DFT results

Compound & Space group & Case & Functional & Remark & Quadrupole coupling eQVzz/h of ¹⁴N [MHz] & Net spin on the atom (in its Voronoi cell) [electrons] \\
\hline
β-Si3N4 & P63/m & antimony incorporated on the nitrogen sublattice, charge -3, spin 1/2, on the N site with 3 Si at a mean 1.74 Å, about C1 symmetry, nucleus: N with 3 Si at 1.75 to 1.82 Å, 2.75 Å from the atom with the most spin & r2SCAN on HSE06 geometries & this charge is never the stable one & -2.40 & 0.093 \\